{"compound": "SrMg5Se2S4", "space_group": "C2", "method": "SCAN+rVV10", "remark": "doubtful: it includes the strain energy of another functional's geometry", "formation energy [eV/atom]": -1.71}
{"compound": "Mg2ScNbO6", "space_group": "R3", "system": "Ru atom occupying a Nb lattice site, on 1 of 4 sublattice sites", "method": "r²SCAN+D3(BJ)", "net spin moment of the cell [μB]": 3, "largest spin moment on one atom [μB]": 1.781}
{"compound": "SnSi2N4", "space_group": "P21/m", "method": "GGA-PBEsol", "volume [Å³/atom]": 12.3}
{"compound": "FeCoNi3", "space_group": "Cm", "method": "MEAM (force field)", "transverse speed of sound in a polycrystal [km/s]": 3.114, "elastic Debye temperature [K]": 463.0}
{"compound": "Heusler Ni2MnSn", "space_group": "Fm-3m", "system": "(110) surface, 6.3 Å film", "method": "GGA-PBEsol", "magnetic moment [μB/atom]": 1.11}
{"compound": "FePt2", "space_group": "P63/mmc", "system": "(11-20) surface plane, d_slab = 8.6 Å", "method": "r²SCAN", "surface energy [J/m2]": 1.74}
{"compound": "YPd5Si", "space_group": "P4/mmm", "system": "neutral missing Pd atom (11-fold site), cell size N_atoms = 28", "method": "DFT-LDA", "density of states within about 0.4 eV of the Fermi level [states/eV per atom]": 0.192}
{"compound": "Fe3Sn", "space_group": "Pm-3m", "system": "(111) surface, 6.5 Å film", "method": "GGA-PBEsol", "remark": "doubtful", "density of states within about 0.2 eV of the Fermi level [states/eV per atom]": 0.673, "spin polarisation near the Fermi level [%]": -49.59}
{"compound": "Pd2Cu4Ag", "space_group": "Cm", "method": "r²SCAN", "density [g/cm³]": 10.19, "mean distance to the nearest neighbour [Å]": 2.607, "lattice constant a [Å]": 8.577, "lattice constant b [Å]": 3.654, "lattice constant c [Å]": 6.032, "β of the conventional cell [°]": 97.44}
{"compound": "TaS2H", "space_group": "R3m", "system": "two-dimensional structure, 4-layer-thick film", "method": "HSE06+D3", "computed smallest direct gap [eV]": 2.987}
{"compound": "Ca2Ir2InSn3", "space_group": "Cm", "system": "neutral missing Ca atom (next to 3 In, 3 Ir and 7 Sn), cell size N_atoms = 32", "method": "HSE", "density of states within about 0.4 eV of the Fermi level [states/eV per atom]": 0.357}
{"compound": "Cs2MgCl4", "space_group": "I4/mmm", "method": "rev-vdW-DF2", "remark": "doubtful: it includes the strain energy of another functional's geometry", "formation energy [eV/atom]": -2.17}
{"compound": "Y2Cu2O5", "space_group": "C2/m", "system": "(010) surface plane, d_slab = 5.8 Å", "method": "PET-OMat-S (machine-learned potential)", "surface energy [J/m2]": 1.07}
{"compound": "CdHg2SeO6", "space_group": "P-1", "system": "Cl atom occupying an O lattice site (site 1 of 6), on 1 of 24 sublattice sites", "method": "PBEsol+D3", "remark": "doubtful: it includes the strain energy of another functional's geometry", "substitution energy [eV]": 1.04}
{"compound": "Sc8As3Se4", "space_group": "C2/m", "system": "S atom occupying a Se lattice site (site 1 of 3), doped with 12.5% sulfur", "method": "HSE12s", "density of states within about 0.4 eV of the Fermi level [states/eV per atom]": 0.367}
{"compound": "Ba3MgO", "space_group": "Pm-3m", "system": "Sn atom occupying a Mg lattice site, on 1 of 8 sublattice sites", "method": "GGA-PBEsol", "substitution energy [eV]": -1.92}